Calculated properties

Within DFT-r2SCAN, Si: silicon with 1 C, 1 P and 1 H added, and 1 Si removed, in charge state +2, structure 6e0808 is found to have an energy change from the start of 0.01 eV.
HfO2: monoclinic HfO2 with 1 Ag, 1 F and 1 H added, in charge state +2, structure 2c1aac was studied in PBEsol, where its energy change from the start equals 1.48 eV.